Calculated properties

Ga4B3As7 [R3m] by DFT-HSE06 -> length of lattice vector a 3.737 Å, length of lattice vector c 65.10 Å, mass per unit volume 5.288 g/cm³, average distance from each atom to its closest neighbor 2.211 Å, shortest As–X distance (X in the first shell) 2.067 Å, maximum first-shell As–neighbour separation r_max 2.447 Å